Calculated properties

Compound, Symmetry, Theory, Result
Hf4RhIn, "P4/mmm, tetragonal", r²SCAN, interband imaginary permittivity ε″ at 0.5 eV 37; interband imaginary permittivity ε″ at 0.75 eV 30; interband imaginary permittivity ε″ at 1 eV 23; interband imaginary permittivity ε″ at 1.25 eV 24; interband imaginary permittivity ε″ at 1.5 eV 22; interband imaginary permittivity ε″ at 2 eV 27
ordered ScRhGa0.5Al1.5, "Cm, monoclinic", r²SCAN, interband imaginary permittivity ε″ at 3 eV 13; interband imaginary permittivity ε″ at 5 eV 8.2
Co2ZnIn, "Pmmm, orthorhombic", r²SCAN, interband imaginary permittivity ε″ at 3 eV 13; interband imaginary permittivity ε″ at 5 eV 12
Y6SnAs3S2, C2/m, r²SCAN, interband imaginary permittivity ε″ at 3 eV 8.9; interband imaginary permittivity ε″ at 5 eV 7.9
ScNiRuIn, "Pmmm, orthorhombic", r²SCAN, interband imaginary permittivity ε″ at 0.5 eV 48; interband imaginary permittivity ε″ at 0.75 eV 44; interband imaginary permittivity ε″ at 1 eV 40; interband imaginary permittivity ε″ at 1.25 eV 37; interband imaginary permittivity ε″ at 1.5 eV 32; interband imaginary permittivity ε″ at 2 eV 18
CeRh2Si2, "I4/mmm, tetragonal", r²SCAN, interband imaginary permittivity ε″ at 0.5 eV 55; interband imaginary permittivity ε″ at 0.75 eV 46; interband imaginary permittivity ε″ at 1 eV 35; interband imaginary permittivity ε″ at 1.25 eV 40; interband imaginary permittivity ε″ at 1.5 eV 31; interband imaginary permittivity ε″ at 2 eV 18
ScAlB4, Pbam, r²SCAN, interband imaginary permittivity ε″ at 0.5 eV 68; interband imaginary permittivity ε″ at 0.75 eV 42; interband imaginary permittivity ε″ at 1 eV 23; interband imaginary permittivity ε″ at 1.25 eV 16; interband imaginary permittivity ε″ at 1.5 eV 15; interband imaginary permittivity ε″ at 2 eV 11
SrCu2Si2, "I4/mmm, tetragonal", r²SCAN, interband imaginary permittivity ε″ at 3 eV 11; interband imaginary permittivity ε″ at 5 eV 7.0